We ran r2SCAN on HSE06 geometries on W on Ga's site in β-Ga2O3 (C2/m) (charge +2, spin 1/2, on the Ga site with 6 O at a mean 2.00 Å, about Cs symmetry, nucleus: W with 6 O at 1.91 to 2.07 Å, part of the defect and with the most spin) (remark: transition-metal guests' couplings missed their lab check; the orbital term is left out, and may be large; the isotropic part lacks core polarization; in a test radical the isotropic part was over 25% off the all-electron value) and found that its axial ¹⁸³W hyperfine coupling b (A∥ = a + 2b) is -30.6 MHz. We ran PBEsol on HSE06 geometries on interstitial W in monoclinic HfO2 (P21/c) (charge -3, spin 1/2, about C1 symmetry, nucleus: W with 4 O at 2.09 to 2.23 Å and 6 Hf at 2.57 to 2.75 Å, part of the defect and with the most spin) (remark: transition-metal guests' couplings missed their lab check; this charge is never the stable one; the orbital term is left out, and may be large; the isotropic part lacks core polarization) and found that its axial ¹⁸³W hyperfine coupling b (A∥ = a + 2b) is 23.7 MHz. We ran r2SCAN on HSE06 geometries on W on Si's site in 4H-SiC (P63mc) (4H polytype, charge -1, spin 3/2, on the hexagonal site of Si, about C3v symmetry, nucleus: W with 4 C at 2.03 to 2.09 Å, part of the defect and with the most spin) (remark: transition-metal guests' couplings missed their lab check; the orbital term is left out, and may be large; the isotropic part lacks core polarization; in a test radical the isotropic part was over 25% off the all-electron value) and found that its axial ¹⁸³W hyperfine coupling b (A∥ = a + 2b) is 12.1 MHz. We ran PBEsol on HSE06 geometries on W on In's site next to a vacancy of Zn in InGaZnO4 (P2/m) (Ga and Zn ordered in rows, charge +2, spin 1/2, on the In site with 6 O at a mean 2.19 Å, about C1 symmetry, nucleus: W with 7 O at 1.80 to 2.38 Å, part of the defect, 4.26 Å from the atom with the most spin) (remark: transition-metal guests' couplings missed their lab check; not fully relaxed; the isotropic part lacks core polarization) and found that its axial ¹⁸³W hyperfine coupling b (A∥ = a + 2b) is -0.04 MHz. We ran DD-PBE0 on HSE06 geometries on interstitial W in wurtzite GaN (P6₃mc, hexagonal) (charge +3, spin 1/2, about Cs symmetry, nucleus: W with 5 N at 1.97 to 2.49 Å and 1 Ga at 2.40 Å, part of the defect and with the most spin) (remark: transition-metal guests' couplings missed their lab check; the orbital term is left out, and may be large; the isotropic part lacks core polarization) and found that its axial ¹⁸³W hyperfine coupling b (A∥ = a + 2b) is -29.4 MHz. We ran HSE06 hybrid DFT on W at a substitutional site in Si-I (charge 0, spin 1, about Td symmetry, nucleus: W with 4 Si at 2.44 to 2.45 Å, part of the defect and with the most spin) (remark: transition-metal guests' couplings missed their lab check; the orbital term is left out, and may be large; the isotropic part lacks core polarization; in a test radical the isotropic part was over 25% off the all-electron value) and found that its axial ¹⁸³W hyperfine coupling b (A∥ = a + 2b) is 0.00 MHz.